First-principles data

formula, case, theory, remark, result
Pt_Ta substitutional defect in amorphous Ru50Ta50, mean over sites, r2SCAN, not checked against measurements; a learned potential made the glass; only 2 sites gave a value, substitution energy relative to bulk Pt and bulk Ta -0.38 eV
ferromagnetic Ni(100) with one Ni atom at a depth of 1.7 Å replaced by Ga, -, r2SCAN+rVV10 on rescaled rev-vdW-DF2 geometries, the same calculation in rev-vdW-DF2 missed its lab check on pure metals, "ΔE for host + GaH3(g) → host with Ga replacing one Ni + 3/2 H2(g) + Ni(s, ferromagnetic) -2.44 eV; segregation energy E_seg with respect to the same type of site at a depth of 5.2 Å (negative if this site is favoured) 0.11 eV"
"hexagonal MoSi2(10-11), Si-terminated, with one Si at 4.5 Å depth replaced by Rh", -, BEEF-vdW on rescaled rev-vdW-DF2 geometries, the same calculation in rev-vdW-DF2 missed its lab check on pure metals, Rh-for-Si substitution energy vs. solid rhodium and silicon 1.47 eV
Be on Zr's site in amorphous Zr41Si11N48, mean over sites, PBEsol on r2SCAN geometries, not checked against measurements; a learned potential made the glass, substitution energy relative to bulk Be and bulk Zr 2.23 eV
Zr substituting for one Ru atom at a depth of 4.6 Å in Ru(10-10), -, RPBE on rescaled rev-vdW-DF2 geometries, the same calculation in rev-vdW-DF2 missed its lab check on pure metals, Zr-for-Ru substitution energy vs. solid zirconium and ruthenium -0.39 eV
Ta_Cu substitutional defect in amorphous Cu50Zr50, mean over sites, PBEsol on r2SCAN geometries, not checked against measurements; a learned potential made the glass, substitution energy relative to bulk Ta and bulk Cu 1.18 eV
Pd in place of one Al atom in the top plane of the Al-terminated γ-TiAl(110) surface, indices of the four-atom cell, r2SCAN+rVV10 on rescaled rev-vdW-DF2 geometries, the same calculation in rev-vdW-DF2 missed its lab check on pure metals; the slab may have a lower magnetic state, Pd-for-Al substitution energy vs. solid palladium and aluminum -0.40 eV; segregation energy E_seg with respect to the same type of site at a depth of 5.5 Å (negative if this site is favoured) -0.20 eV
substitutional Pd at the Ti site 0.4 Å below the Si/Ti-terminated TiSi(210) surface, axes b < c < a, rev-vdW-DF2, this method missed its lab check on pure metals, Pd-for-Ti substitution energy vs. solid palladium and titanium 0.24 eV; segregation energy E_seg with respect to the same type of site at a depth of 5.1 Å (negative if this site is favoured) -1.49 eV